How well do first-principles methods describe ZrCl4 (P2/c)?

Density
- calculated, r²SCAN+D4: 2.74 g/cm³
- calculated, optB86b-vdW: 2.84 g/cm³
- calculated, r²SCAN+D3(BJ): 2.837 g/cm³
- calculated, r²SCAN+rVV10: 2.85 g/cm³
- calculated, HSE06+D3: 2.88 g/cm³
- calculated, PBE+D3(BJ): 2.809 g/cm³
- lab: 2.78 g/cm³ (single crystal, X-ray density, X-ray diffraction)

Cohesive energy
- calculated, diffusion Monte Carlo, on the r²SCAN+rVV10 structure: 4.36 eV/atom
- calculated, r²SCAN+rVV10: 4.41 eV/atom
- calculated, RPA, on the r²SCAN+rVV10 structure: 4.11 eV/atom
- calculated, r²SCAN: 4.26 eV/atom
- lab: 4.28 eV per atom (heats of formation)

Formation energy
- calculated, HSEsol: -1.991 eV/atom
- calculated, rVV10: -2.019 eV/atom
- calculated, GGA-PBEsol: -1.871 eV/atom
- calculated, PET-OMATPES (a learned potential that was trained on r²SCAN), at its own relaxed structure and not DFT's: -2.09 eV/atom
- calculated, DFT-LDA: -2.119 eV/atom
- calculated, MACE-MPA-0 (a learned potential that was trained on PBE), at its own relaxed structure and not DFT's: -1.784 eV/atom
- calculated, PET-MAD-S 1.6+D3(BJ) (machine-learned potential): -2.16 eV/atom
- calculated, HSE: -1.983 eV/atom
- calculated, MS2: -1.941 eV/atom
- calculated, GGA-PBE: -1.868 eV/atom
- calculated, BEEF-vdW, with its ensemble's spread: -1.971 eV/atom
- calculated, r²SCAN: -2.102 eV/atom
- calculated, PBE0: -1.988 eV/atom
- calculated, BEEF-vdW: -1.971 eV/atom
- lab: -980.5 kJ/mol, or -2.032 eV/atom (formation enthalpy, single crystal, 298 K)
- lab: -979.8 kJ/mol, or -2.031 eV/atom (formation enthalpy, monoclinic, 298 K)